Computed values

ZrNi3S3 (space group R-3)
functional: HSE06
remark: doubtful: the cells may be in different spin or electronic states, so their differences needn't come from the stated change
largest single-site spin moment (m_max): 0.641 μB

RbFeMo2O8 (rubidium iron molybdate) (space group P-3), (10-10) facet, 14.8 Å film
functional: HSE06
remark: not the ground state
largest single-site spin moment (m_max): 4.195 μB

CrAg3Se4 (chromium silver selenide) (space group P-43m)
functional: HSE06
largest single-site spin moment (m_max): 2.603 μB

Na2H4NiSe2O10 (space group P-1)
functional: AK13
largest single-site spin moment (m_max): 1.722 μB

MgCr5TeSe7 (space group R3m)
functional: HSE06
largest single-site spin moment (m_max): 3.654 μB

BaSr3O4 (barium strontium oxide) (space group Pm-3m), P atom occupying an O lattice site (PO) (next to 6 Sr), 1 in 16
functional: r2SCAN
remark: doubtful: differences from other cells or methods may come from unequal k-meshes, smearings or other settings
largest single-site spin moment (m_max): 0.556 μB

K2MnH6 (potassium manganese hydride) (space group Fm-3m)
functional: HSE06
largest single-site spin moment (m_max): 2.672 μB

RbVOBr4 (space group C2), neutral O vacancy, 28-atom cell
functional: rVV10
remark: doubtful: differences from other cells or methods may come from unequal k-meshes, smearings or other settings
largest single-site spin moment (m_max): 0.786 μB

NaNiO2 (sodium nickel oxide) (space group P2_1/c), (0 1 0) facet, 13.5 Å film
functional: PBEsol
largest single-site spin moment (m_max): 1.242 μB

FeCuO3 (space group R-3)
functional: r2SCAN-L
remark: not the ground state
largest single-site spin moment (m_max): 1.782 μB

CdVO3 (cadmium vanadium oxide) (space group Pnma), (1 0 0) facet, 7.1 Å film
functional: BEEF-vdW
largest single-site spin moment (m_max): 0.943 μB

KNa2CrO4 (space group I-42m), (100) surface, 14.4 Å film
functional: r2SCAN+rVV10
largest single-site spin moment (m_max): 0.846 μB